Computed values

We ran GGA-PBEsol on Fe2CoPd in Cmmm ((001) in-plane biaxial strain of +1%) and found that its first-shell Pd bond distance (max.) is 3.200 Å and its strain along the (001) plane normal is -0.878 %. When PtPd2Al in Fmmm (-2% [100] uniaxial strain) is calculated with r²SCAN, the first-shell Pd bond distance (max.) is 3.135 Å and the avg. transverse strain εT is 0.915 %. When Rh6PdCu in C2/m ((001) in-plane biaxial strain of +1.5%) is calculated with r²SCAN, the first-shell Pd bond distance (max.) is 2.734 Å and the strain along the (001) plane normal is -1.303 %. We ran r²SCAN on Ag3Pd2Sn in C2 (at 7.5 GPa) and found that its first-shell Pd bond distance (max.) is 2.891 Å and its ΔV/V is -5.226 %. When Mn3PtPdNi7 in Pmmm (at 1.5 GPa) is calculated with GGA-PBEsol, the first-shell Pd bond distance (max.) is 2.643 Å and the ΔV/V is -0.659 %. When Y2Pt3Pd3 in Pmmm ((001) in-plane biaxial strain of +1%) is calculated with r²SCAN, the first-shell Pd bond distance (max.) is 2.914 Å and the strain along the (001) plane normal is -1.250 %. We ran r²SCAN on PdInF6 in P-1 (+2.4% [100] uniaxial strain) and found that its first-shell Pd bond distance (max.) is 2.135 Å and its avg. transverse strain εT is -0.488 %. When Fe2Pt2PdNi2 in C2/m (+1% [001] uniaxial strain) is calculated with GGA-PBEsol, the first-shell Pd bond distance (max.) is 2.680 Å and the avg. transverse strain εT is -0.359 %. We ran GGA-PBEsol on MnPd11 in Immm ((001) in-plane biaxial strain of +1.6%) (remark: not the ground state) and found that its first-shell Pd bond distance (max.) is 2.805 Å and its strain along the (001) plane normal is -2.263 %. When Fe2Pd5 in C2/c (-1.6% [010] uniaxial strain) is calculated with GGA-PBEsol, the first-shell Pd bond distance (max.) is 2.942 Å and the avg. transverse strain εT is 0.598 %. When RePd5 in Cmmm ((001) in-plane biaxial strain of +1.2%) is calculated with r²SCAN, the first-shell Pd bond distance (max.) is 2.920 Å and the strain along the (001) plane normal is -1.361 %. We ran r²SCAN on PdSnTeSe3 in P21 (+1% uniaxial strain along [010]) and found that its first-shell Pd bond distance (max.) is 2.798 Å and its avg. transverse strain εT is -0.350 %. When RuPdNi2B2 in Fmm2 ((010) in-plane biaxial strain of -2.4%) is calculated with r²SCAN, the first-shell Pd bond distance (max.) is 2.797 Å and the strain along the (010) plane normal is 2.196 %. When BaSrPdAg3Ga4 in I212121 (+1.5% [001] uniaxial strain) is calculated with r²SCAN, the first-shell Pd bond distance (max.) is 2.588 Å and the avg. transverse strain εT is -0.654 %. We ran GGA-PBEsol on Pt5PdCo6 in Immm ((001) in-plane biaxial strain of +2.4%) and found that its first-shell Pd bond distance (max.) is 2.689 Å and its strain along the (001) plane normal is -2.592 %. We ran GGA-PBEsol on CoCu5Pd3 in Imm2 and found that its first-shell Pd bond distance (max.) is 2.689 Å. We ran r²SCAN on PdNi2B in Cmcm (-1% biaxial strain in the (001) plane) and found that its first-shell Pd bond distance (max.) is 2.667 Å and its strain along the (001) plane normal is 1.494 %. We ran r²SCAN on CaCu3PdZn2 in Fmm2 (+1.6% biaxial strain in the (001) plane) and found that its first-shell Pd bond distance (max.) is 3.056 Å and its strain along the (001) plane normal is -1.517 %. We ran r²SCAN on Nb2V2PdIn in Cmm2 (-0.8% [010] uniaxial strain) and found that its first-shell Pd bond distance (max.) is 3.378 Å and its avg. transverse strain εT is 0.235 %. We ran GGA-PBEsol on MnPd5 in Amm2 (+0.75% [100] uniaxial strain) and found that its first-shell Pd bond distance (max.) is 2.752 Å and its avg. transverse strain εT is -0.234 %. We ran r²SCAN on Hf5Pd in Cmmm (+0.5% [100] uniaxial strain) and found that its first-shell Pd bond distance (max.) is 2.972 Å and its avg. transverse strain εT is -0.148 %. When Co3Pd4Ni in Pmm2 is calculated with GGA-PBEsol, the first-shell Pd bond distance (max.) is 2.692 Å. We ran r²SCAN on Pd5NiGe4 in Pm (+1.5% uniaxial strain along [100]) and found that its first-shell Pd bond distance (max.) is 3.189 Å and its avg. transverse strain εT is -0.724 %. We ran HSE on La4PdO7 in C2/m (+0.5% uniaxial strain along [001]) and found that its first-shell Pd bond distance (max.) is 2.025 Å and its avg. transverse strain εT is -0.122 %. We ran r²SCAN on Pd3Au3In2 in Pmmm (-1% [001] uniaxial strain) and found that its first-shell Pd bond distance (max.) is 2.934 Å and its avg. transverse strain εT is 0.438 %. When Pd5Ag in C2/m ((001) in-plane biaxial strain of -2%) is calculated with r²SCAN, the first-shell Pd bond distance (max.) is 2.813 Å and the strain along the (001) plane normal is 1.849 %. We ran r²SCAN on Pd5Bi in Cmme (+1.5% uniaxial strain along [100]) and found that its first-shell Pd bond distance (max.) is 3.031 Å and its avg. transverse strain εT is -0.586 %. We ran r²SCAN on Mg3PdAu5Zn3 in Imm2 (+0.5% uniaxial strain along [100]) and found that its first-shell Pd bond distance (max.) is 2.752 Å and its avg. transverse strain εT is -0.194 %. We ran r²SCAN on VPdAu in Pmmm and found that its first-shell Pd bond distance (max.) is 2.836 Å. We ran GGA-PBEsol on MnFe2PdNi2 in Pmmm (pressurized to 3 GPa) and found that its first-shell Pd bond distance (max.) is 2.589 Å and its ΔV/V is -1.550 %. When Ag3Pd3InSb in Imm2 is calculated with r²SCAN, the first-shell Pd bond distance (max.) is 3.394 Å. When Pd2PtC2 in C2 (-4.5% biaxial strain in the (010) plane) is calculated with r²SCAN, the first-shell Pd bond distance (max.) is 2.306 Å and the strain along the (010) plane normal is 6.866 %.